Simulation summary

Crystal, Space group, Case, Theory, Remark, Isotropic hyperfine coupling constant of ⁶⁷Zn [MHz], Axial component (A∥ − A_iso)/2 of the ⁶⁷Zn hyperfine tensor [MHz]
ZnO, -, "vacancy–vacancy complex (V_Zn–V_O), charge +1, spin 1/2, about C1 symmetry, nucleus: Zn with 4 O at 1.93 to 1.99 Å, 1.99 Å from the atom with the most spin", HSE06 hybrid DFT, the isotropic part lacks core polarization, -20.3, -1.94
InGaZnO4, P2/m, "silver at the gallium position, Ga and Zn ordered in rows, charge +1, spin 1/2, about Cs symmetry, nucleus: Zn with 4 O at 1.95 to 1.99 Å, 1.99 Å from the atom with the most spin, mean of 2 alike", r2SCAN on HSE06 geometries, the isotropic part lacks core polarization, -14.8, 3.05